When CsKBaMnBr6 in P3m1 is calculated with r²SCAN (remark: doubtful: the cell and its end members may not have kept one structure), the formation energy referenced to the P3̄m1 phases of Cs₂BaMnBr₆ and K₂BaMnBr₆ is 1.135 meV atom⁻¹.